First-principles data

## intermetallic NbV₃Ni₈ in Immm, +1% equibiaxial strain in (001)
CHGNet 0.3.0 (machine-learned potential) results
lowest optical phonon frequency at Γ (imaginary shown as negative): -95.94 cm-1